Calculated properties

ordered GdCu2Ge0.6Si1.4 [I4mm] by r2SCAN+rVV10 (remark: the magnetic order is undecided) => maximum on-site magnetic moment 7.07 μ_B, saturation magnetic polarisation J_s 1.03 T, unsigned degree of spin polarisation at E_F 1 %, min(E_non-FM) − E_FM 1 meV per magnetic atom
tungsten iron boride (W3FeB3) [Cmcm] by DFT (r2SCAN) => maximum on-site magnetic moment 1.58 μ_B, saturation magnetic polarisation J_s 0.25 T, unsigned degree of spin polarisation at E_F 18 %, min(E_non-FM) − E_FM 12 meV per magnetic atom
CsFeTiO4 [P63] by r2SCAN+U => maximum on-site magnetic moment 3.78 μ_B, saturation magnetic polarisation J_s 0.00 T, min(E_non-FM) − E_FM -7.1 meV per magnetic atom
cesium gadolinium telluride (Cs9GdTe8) [I-4] by DFT (PBE) => maximum on-site magnetic moment 6.96 μ_B, saturation magnetic polarisation J_s 0.08 T, min(E_non-FM) − E_FM 0.0 meV per magnetic atom
sodium iron oxide (Na5Fe4O9) [P-3m1] by r2SCAN+U (remark: the magnetic order is undecided) => maximum on-site magnetic moment 4.03 μ_B, saturation magnetic polarisation J_s 0.65 T, unsigned degree of spin polarisation at E_F 28 %, min(E_non-FM) − E_FM -1 meV per magnetic atom
europium titanium niobium oxide (EuTiNbO6) [P2_12_12_1] by DFT (r2SCAN) (remark: the magnetic order is undecided) => maximum on-site magnetic moment 5.96 μ_B, saturation magnetic polarisation J_s 0.64 T, min(E_non-FM) − E_FM 0.0 meV per magnetic atom
lithium aluminum technetium oxide (LiAlTcO4) [Imm2] by DFT (r2SCAN) => maximum on-site magnetic moment 1.27 μ_B, saturation magnetic polarisation J_s 0.00 T, min(E_non-FM) − E_FM -207 meV per magnetic atom
scandium niobium germanide (ScNbGe) [P4/nmm] by DFT (r2SCAN) => maximum on-site magnetic moment 0.27 μ_B, saturation magnetic polarisation J_s 0.13 T, unsigned degree of spin polarisation at E_F 27 %, min(E_non-FM) − E_FM 5 meV per magnetic atom
iron nitride (Fe10N9) [P-4m2] by DFT (r2SCAN) => maximum on-site magnetic moment 3.14 μ_B, saturation magnetic polarisation J_s 0.00 T, unsigned degree of spin polarisation at E_F 0.0 %, min(E_non-FM) − E_FM -524 meV per magnetic atom
cesium iron selenide (CsFeSe2) [C2/c] by r2SCAN+rVV10 => maximum on-site magnetic moment 3.36 μ_B, saturation magnetic polarisation J_s 0.00 T, min(E_non-FM) − E_FM -562 meV per magnetic atom
manganese zinc germanide (MnZnGe) [P4/nmm] by DFT (r2SCAN) (remark: the magnetic order is undecided) => maximum on-site magnetic moment 3.40 μ_B, saturation magnetic polarisation J_s 0.80 T, unsigned degree of spin polarisation at E_F 7 %, min(E_non-FM) − E_FM 0.0 meV per magnetic atom
sodium nickel vanadium fluoride (NaNiVF6) [R3] by r2SCAN+U => maximum on-site magnetic moment 1.76 μ_B, saturation magnetic polarisation J_s 0.00 T, min(E_non-FM) − E_FM -3 meV per magnetic atom